{"compound": "cubic MgTiF6", "space_group": "Fm-3m, cubic", "method": "GGA-PBEsol", "lowest zone-centre optic mode frequency (negative when imaginary) [1/cm]": 11.27, "average high-frequency dielectric constant": 2.235, "isotropically averaged refractive index n(λ → ∞)": 1.495, "birefringence Δn (ne − no)": 0.000}
{"compound": "cubic ScPdZnSn", "space_group": "F-43m, cubic", "method": "HSE", "lowest zone-centre optic mode frequency (negative when imaginary) [1/cm]": 95.44}
{"compound": "rhombohedral InAl3PSb3", "space_group": "R3m, rhombohedral", "system": "on the lattice of GaAl3PSb3", "method": "PET-MAD-S 1.6 (machine-learned potential)", "lowest zone-centre optic mode frequency (negative when imaginary) [1/cm]": 35.27}
{"compound": "monoclinic Sr3Al2As4", "space_group": "C2/c, monoclinic", "system": "at 1.5 GPa", "method": "r2SCAN+D3(BJ)", "lowest zone-centre optic mode frequency (negative when imaginary) [1/cm]": 61.40, "average high-frequency dielectric constant": 8.073, "isotropically averaged refractive index n(λ → ∞)": 2.841}
{"compound": "BaCl4", "space_group": "P-1", "method": "r2SCAN+D3(BJ)-ATM", "lowest zone-centre optic mode frequency (negative when imaginary) [1/cm]": 47.93, "average high-frequency dielectric constant": 3.619, "isotropically averaged refractive index n(λ → ∞)": 1.902}
{"compound": "trigonal SrMg2SbBi", "space_group": "P3m1, trigonal", "method": "r²SCAN", "lowest zone-centre optic mode frequency (negative when imaginary) [1/cm]": 65.90, "mean κ_lat (T = 300 K) [W/(m K)]": 4.702, "phonon thermal conductivity κph in the plane normal to c at 300 K [W/(m K)]": 5.079, "lattice thermal conductivity κL along c at 300 K [W/(m K)]": 3.949, "average lattice thermal conductivity of the isotopically pure crystal at 300 K [W/(m K)]": 4.754}
{"compound": "tetragonal CrNi2Ag", "space_group": "P4/mmm, tetragonal", "method": "HSE", "lowest zone-centre optic mode frequency (negative when imaginary) [1/cm]": 96.40}
{"compound": "tetragonal Ti3Mo2Cu", "space_group": "P4/mmm, tetragonal", "method": "PET-OMat-S (machine-learned potential)", "lowest zone-centre optic mode frequency (negative when imaginary) [1/cm]": 49.66}
{"compound": "trigonal Ga6N2P3As", "space_group": "P3m1, trigonal", "system": "+3% biaxial strain in the (0001) plane, other dimensions held", "method": "MACE-MPA-0 (machine-learned potential)", "lowest zone-centre optic mode frequency (negative when imaginary) [1/cm]": 41.84}
{"compound": "trigonal MgHg5Se4Te2", "space_group": "P3m1, trigonal", "system": "+1% biaxial strain in the (0001) plane", "method": "GGA-PBEsol", "lowest zone-centre optic mode frequency (negative when imaginary) [1/cm]": 14.96}
{"compound": "tetragonal Mg5PdSn", "space_group": "P4/mmm, tetragonal", "method": "GGA-PBEsol", "lowest zone-centre optic mode frequency (negative when imaginary) [1/cm]": 97.46}
{"compound": "tetragonal VNi", "space_group": "P4/mmm, tetragonal", "method": "r²SCAN", "lowest zone-centre optic mode frequency (negative when imaginary) [1/cm]": 207.2}
{"compound": "YTeBr", "space_group": "Pmmn", "method": "rVV10", "lowest zone-centre optic mode frequency (negative when imaginary) [1/cm]": 46.56}
{"compound": "tetragonal BaLaS2F", "space_group": "P4/nmm, tetragonal", "system": "-1% biaxial strain in the (100) plane", "method": "revPBE0", "lowest zone-centre optic mode frequency (negative when imaginary) [1/cm]": 12.61}
{"compound": "orthorhombic Al3PAs2", "space_group": "Imm2, orthorhombic", "system": "at 4 GPa", "method": "GGA-PBEsol", "lowest zone-centre optic mode frequency (negative when imaginary) [1/cm]": 84.99, "mean κ_lat (T = 300 K) [W/(m K)]": 41.76, "average lattice thermal conductivity of the isotopically pure crystal at 300 K [W/(m K)]": 41.76}
{"compound": "rhombohedral Hg3ZnSTe3", "space_group": "R3m, rhombohedral", "system": "+2.4% biaxial strain in the (11-20) plane", "method": "GGA-PBEsol", "lowest zone-centre optic mode frequency (negative when imaginary) [1/cm]": 14.86}